{"compound": "the second intermediate in the aqueous cleavage of the Ga-O bond of Ga(OH)F(H2O)-OGa(OH)2(H2O) (a cluster model of Ga2O3) by H2O2 (keeping its O-O bond)", "system": "3 further explicit waters, etchant at 1 mol/L, a path on which the metal first binds the new group; at this point: with the bond whole and a new group other than water on the metal", "method": "B3LYP-D4/C-PCM", "r(Ga–O_leaving) [Å]": 1.976}
{"compound": "Int2 of Ga-O bond breaking in GaF2(H2O)-OGa(OH)2(H2O) by HF/H3O⁺ in aqueous solution (cluster model of Ga2O3)", "system": "3 further explicit waters, etchant at 1 mol/L, its parts already together, a path on which the metal first binds the new group; at this point: with the bond whole and a new group other than water on the metal", "method": "B3LYP-D4/C-PCM", "r(Ga–O_leaving) [Å]": 2.403}